DFT results

the TS of the protolysis SiH2I2(g) + CH3SH(g) → SiH2ISCH3(g) + HI(g) (singlet pathway) was studied in ωB97X-D3(BJ), where its H-I distance (forming bond) equals 2.18 Å and its H-I Mayer bond order (forming bond) equals 0.27.
the TS of the protolysis TaI5(g) + H2O2(g) → Ta(OOH)I4(g) + HI(g) (singlet pathway) was studied in ωB97X-D3(BJ), where its H-I distance (forming bond) equals 1.75 Å and its H-I Mayer bond order (forming bond) equals 0.68.